We ran PBEsol ΔSCF on r2SCAN+rVV10 geometries on a surface Ni atom (bonded to 4 Si, and to F of the adsorbate; 0.1 Å above the adsorbate-free surface's top heavy atom) beside intact adsorbed WF6 on bare Pnma-NiSi(010) (shortest cell edge along b) (coverage 0.89 per nm²) (remark: its lab check passed, but had no case like this; the thin slab distorts; the surface is metastable, as it has a lower form; partly dissociated, with a bond stretched by over 18%; at best metastable, as a reacted form is lower) and found that its Ni 2p3/2 chemical shift referenced to the substrate's own Ni 2p3/2 line is -1.00 eV.